Q: What does PBE0-D3(BJ)//ωB97X-D3(BJ) give for the electron-induced dipolar dissociation of gaseous ScH₂(OH) into ScH₂⁺ and OH⁻ (remark: not checked against measurements; a ground state's spin is unsure)?
A: The thermochemical threshold energy at 0 K is 10.60 eV.

Q: What does HSE06 give for F on O's site next to N on O's site in MgO (Fm-3m) (in its lowest form at each charge) (remark: the pair may not be bound; the supercell may bias an open shell's anisotropy; not checked against measurements)?
A: The slope of the formation energy with tensile biaxial strain in the (001) plane (charge +2, Fermi level at the valence band top, minimum over orientations) is -118 meV/%, the slope of the formation energy with tensile biaxial strain in the (001) plane (charge +2, Fermi level at the valence band top, maximum over orientations) is -97 meV/%, the slope of the formation energy with tensile strain under uniaxial stress along [110] (charge +2, Fermi level at the valence band top, minimum over orientations) is -72 meV/% and the slope of the formation energy with tensile strain under uniaxial stress along [110] (charge +2, Fermi level at the valence band top, maximum over orientations) is -20 meV/%.

Q: What does r²SCAN give for the Σ3 (111)[1-10] symmetric tilt grain boundary in CsCl-type NiAl (pulled along its normal at 0 K with the lateral lattice held, 32-site bicrystal 4.0 Å across at its narrowest with boundaries 14 Å apart) (remark: not checked against measurements)?
A: The change in the ideal tensile strength from the perfect crystal's (that being pulled the same way in its smallest cell) is -15.7 %.

Task: estimate the HSE06 on r²SCAN+rVV10 geometries result for tetragonal (P42/nmc) Hf0.5Zr0.5O2 with Ge on 6.25% of the cation sites (clamped to the polar phase's (001) plane at -3% biaxial strain, in its own lowest orientation, one quasi-random Hf15Zr15Ge2O64 cell) (remark: not checked against measurements; the tetragonal cell is distorted, and is tetragonal only on average).
Answer: highest filled level relative to the polar Pca21 film's (aligned at the anions) -0.13 eV and lowest empty level relative to the polar Pca21 film's (aligned at the anions) 0.37 eV